Calculated properties

Q: What does HSE06 hybrid DFT give for the $\mathrm{Li_{Ga}}$-$\mathrm{Ge_{Ga}}$ associate in alpha-GaN (charge +1, spin 1, about C1 symmetry, nucleus: Ga with 4 N at 1.93 to 1.95 Å, 1.95 Å from the atom with the most spin)?
A: The ⁶⁹Ga quadrupole coupling constant is 14.8 MHz, the η is 0.22, the local spin population from Voronoi analysis is -0.005 electrons, the spin-up minus spin-down s occupation in the atom's PAW sphere is -0.006 electrons, the p contribution to the site's PAW-sphere spin magnetisation is -0.009 electrons and the d-orbital spin population in the atom's PAW sphere is 0.009 electrons.

Q: What does HSE06 on r2SCAN geometries give for an O atom (bonded to 1 In, 2 Ga and 1 Zn; 3.07 Å from the defect) at interstitial H (charge +1; as a hydroxyl; nearest metals Ga at 2.4 Å, Ga at 2.4 Å, Zn at 2.6 Å, Zn at 2.7 Å and In at 2.8 Å) in amorphous 1:2:1 indium-gallium-zinc oxide (remark: such values missed their lab check; a learned potential made the glass)?
A: The NQCC C_Q for ¹⁷O is 1.25 MHz.